| crystal | space group | measured | theory | remark | net magnetic moment μ [Bohr magnetons per atom] |
|---|---|---|---|---|---|
| rhombohedral CF2Sc2 | R-3m | - | DFT (r2SCAN) | - | 0.00 |
| trigonal LiO6OsU | P-31c | - | r2SCAN+U | - | 0.00 |
| C15 HfV2 | Fd-3m | - | DFT (PBE) | - | 0.00 |
| monoclinic Cl2Te18 | C2 | - | r2SCAN+D4 | - | 0.00 |
| monoclinic C5Ca4CuNi2 | C2/m | - | DFT (r2SCAN) | - | 0.00 |
| orthorhombic sodium metavanadate | Cmcm | - | r2SCAN+U | - | 0.00 |
| orthorhombic NaO3Tc | Pnma | - | DFT (PBE) | - | 0.00 |
| cubic Ar2F6PTl | Fm-3m | - | DFT (r2SCAN) | - | 0.00 |
| orthorhombic barium fluoride | - | - | PBE0 | - | 0.00 |
| orthorhombic N8OSi6Sr | Imm2 | - | DFT (r2SCAN) | - | 0.00 |
| Ho6Rh2Au | P-6 | - | DFT (r2SCAN) | 4f moments left out | 0.00 |
| orthorhombic CaCdZn | Pnma | - | DFT (r2SCAN) | - | 0.00 |
| Mn2Ga | P6/mmm | Mn2Ga (D022, I4/mmm): saturation moment per atom 0.47 μB | DFT (PBE) | - | 0.00 |
| monoclinic Mn2NaO4 | C2/m | - | DFT (PBE) | - | 0.43 |
| monoclinic EuGe | P21/c | - | DFT (PBE) | - | 3.50 |
| (SOCl2)(PO2Cl3) | P1 | - | r2SCAN+D4 | - | 0.00 |